Calculated properties

Crystal	Space group	Case	Method	Remark	Result
Si2CGe	P63mc, #186	neutral silicon monovacancy (3-fold site), 32-atom cell, from the pure elements	DFT-r2SCAN	doubtful: it includes the strain energy of another functional's geometry	formation energy -0.37 eV
AuCu3OS	R3m, #160	(11-20)-oriented surface, 9.8 Å film	optB88-vdW	-	ionization energy 5.47 eV
Nb2WMoSe8	Pmm2, #25	chlorine incorporated on the selenium sublattice (site 2 of 4), 1 in 16	DFT (LDA)	doubtful: it includes the strain energy of another functional's geometry	substitution energy -1.54 eV
Ta2CuAl	Pmmm, #47	-	PET-OMAD-S (machine-learned potential)	-	lowest optical phonon at the zone centre (negative if imaginary) 68.96 cm⁻¹